Ir1 Pt2(10-10) slab (space group P-3m1, No. 164), 21.5 Å film by vdW-DF-cx => workfunction 5.68 eV
Ge (space group P-3m1, No. 164), rhodium substitutional, 1 in 36 by PET-OMat-S (machine-learned potential) => substitution energy E_sub 0.77 eV
Mo2 S1 Te3, selenium at the tellurium position (site 2 of 3) in a sheet, 1 in 18 by hybrid DFT (HSE06) => calculated largest spacing between adjacent energy levels near the Fermi level 1.548 eV, calculated E_gap (HOMO-LUMO) 1.548 eV
Cl4 Cs2 Mg1(001) slab (space group I4/mmm, No. 139), 8.4 Å film by hybrid DFT (HSE06) => EA 0.75 eV
I6 Na2 Tc1 (space group R-3, No. 148) by rVV10 => calculated E_gap 0.00 eV
Nb2W (space group I4/mmm), (001) surface, 9.7 Å film by DFT (r2SCAN) => surface energy 2.65 J m-2
Mo1 S2 Se2 Ta1 (space group Pmc21, No. 26), neutral tantalum antisite on the molybdenum site, 24-atom cell, from the pure elements by N12 (remark: doubtful: it includes the strain energy of another functional's geometry) => energy of formation -0.45 eV
Mg6 Pd1 Rh2 (space group P-3m1, No. 164), zinc at the magnesium position (next to 3 Mg, 1 Pd and 3 Rh), 1 in 24 by optB88-vdW => mean density of states in a window of roughly ±0.4 eV centred on EF 0.345 states/eV per atom
Ge1 Hf1 V1(001) slab (space group P4/nmm, No. 129), 7.2 Å film by MS0 (remark: doubtful: it includes the strain energy of another functional's geometry) => surface energy 2.37 J m-2
W5Ag2 (space group C2/m), (110) surface, 4.4 Å film by HISS => workfunction 4.42 eV
Li1 Rb1 Se1(100) slab (space group P4/nmm, No. 129), 6.8 Å film by hybrid DFT (HSE06) => calculated lowest direct band-gap energy E_dir 2.802 eV
Hf2 Pt2 S3 Se5, neutral sulfur antisite on the platinum site in a sheet, 36-atom cell, from the pure elements by r2SCAN+SOC (remark: doubtful: it includes the strain energy of another functional's geometry) => energy of formation 2.65 eV